Simulation summary

| formula | space group | method | per-atom electron population of the occupied Cs(5p) states | centre of gravity of the occupied Cs 5p states with respect to the top of the valence band [eV] | per-atom electron population of the occupied Hf(5d) states | per-atom electron population of the occupied Te(5s) states | centre of gravity of the occupied Te 5s states with respect to the top of the valence band [eV] | per-atom electron population of the occupied Te(5p) states |
|---|---|---|---|---|---|---|---|---|
| Cs₂MgHf₂Te₆ (cesium magnesium hafnium telluride) | C2/m | r2SCAN+rVV10 | 6.0 | -9.29 | 2.7 | 1.8 | -10.81 | 4.8 |